Computed values

Q: What does r²SCAN give for AsGaSZn [R3m]?
A: The field gradient Vzz (S) is 2.07 ×10²¹ V/m², the field gradient's asymmetry (S) is 0.00, the quadrupole coupling size (S) is 3.48 MHz and the highest NQR line (S) is 1.74 MHz.

Q: What does r²SCAN give for Sc3Ru3SiAs2 [P-62m]?
A: The field gradient Vzz (Sc) is -1.81 ×10²¹ V/m², the field gradient's asymmetry (Sc) is 0.45, the quadrupole coupling size (Sc) is 9.63 MHz, the highest NQR line (Sc) is 2.02 MHz, the field gradient Vzz (Ru) is 1.97 ×10²¹ V/m² and the field gradient's asymmetry (Ru) is 0.31.

Q: What does r²SCAN give for intermetallic Ba2Rh2Zn [Immm]?
A: The field gradient Vzz (Ba) is -7.89 ×10²¹ V/m², the field gradient's asymmetry (Ba) is 0.40, the quadrupole coupling size (Ba) is 45.0 MHz, the highest NQR line (Ba) is 23.1 MHz, the field gradient Vzz (Rh) is -7.67 ×10²¹ V/m² and the field gradient's asymmetry (Rh) is 0.76.

Q: What does r2SCAN+U+rVV10 give for FeV16O41 (iron vanadium oxide) [Pmm2]?
A: The field gradient Vzz (Fe) is -15.2 ×10²¹ V/m² and the field gradient's asymmetry (Fe) is 0.30.

Task: estimate the r²SCAN result for intermetallic Y3Sc2 [R-3m].
Answer: field gradient Vzz (Sc) 0.59 ×10²¹ V/m², field gradient's asymmetry (Sc) 0.00, quadrupole coupling size (Sc) 3.15 MHz and highest NQR line (Sc) 0.675 MHz

Q: What does r²SCAN give for Mg2Fe3Ge (magnesium iron germanide) [P63/mmc]?
A: The field gradient Vzz (Mg) is -1.14 ×10²¹ V/m², the field gradient's asymmetry (Mg) is 0.00, the quadrupole coupling size (Mg) is 5.47 MHz, the highest NQR line (Mg) is 1.64 MHz, the field gradient Vzz (Fe) is -9.09 ×10²¹ V/m² and the field gradient's asymmetry (Fe) is 0.09.

Q: What does r²SCAN give for MnTeS [F-43m]?
A: The field gradient Vzz (Mn) is -1.32 ×10²¹ V/m², the field gradient's asymmetry (Mn) is 0.71, the quadrupole coupling size (Mn) is 10.5 MHz, the highest NQR line (Mn) is 2.92 MHz, the field gradient Vzz (Te) is 5.44 ×10²¹ V/m² and the field gradient's asymmetry (Te) is 0.02.

Task: estimate the r²SCAN result for SrCa5Pd6 [Immm].
Answer: field gradient Vzz (Sr) -0.41 ×10²¹ V/m², field gradient's asymmetry (Sr) 0.96, quadrupole coupling size (Sr) 3.03 MHz and highest NQR line (Sr) 0.465 MHz

Task: estimate the r²SCAN result for SrCuSbOSe2 [P21/m].
Answer: field gradient Vzz (Sr) -3.55 ×10²¹ V/m², field gradient's asymmetry (Sr) 0.31, quadrupole coupling size (Sr) 26.2 MHz, highest NQR line (Sr) 4.33 MHz, field gradient Vzz (Cu) -1.53 ×10²¹ V/m² and field gradient's asymmetry (Cu) 0.73

Q: What does r²SCAN give for In2NOZr6 [I4/mmm]?
A: The field gradient Vzz (In) is 2.32 ×10²¹ V/m², the field gradient's asymmetry (In) is 0.00, the quadrupole coupling size (In) is 43.2 MHz, the highest NQR line (In) is 7.21 MHz, the field gradient Vzz (O) is 3.50 ×10²¹ V/m² and the field gradient's asymmetry (O) is 0.00.

Task: estimate the r²SCAN result for TaSnSb [Fddd].
Answer: field gradient Vzz (Sb) -13.0 ×10²¹ V/m², field gradient's asymmetry (Sb) 0.96, quadrupole coupling size (Sb) 171 MHz and highest NQR line (Sb) 45.5 MHz

Task: estimate the r2SCAN+rVV10 result for C17H19ClO [P-1].
Answer: field gradient Vzz (O) -17.5 ×10²¹ V/m², field gradient's asymmetry (O) 0.88, quadrupole coupling size (O) 10.8 MHz, highest NQR line (O) 2.93 MHz, field gradient Vzz (Cl) 32.6 ×10²¹ V/m² and field gradient's asymmetry (Cl) 0.08